DFT results

According to DFT-r2SCAN, a Pt interstitial defect (Ptᵢ) in AlCTa₂ [P6₃/mmc] has a magnetic moment of Pt of 0 μB, a relaxation volume of 14.8 Å³, a shortest Pt-Al distance of 2.28 Å and a shortest Pt-Ta distance of 2.85 Å.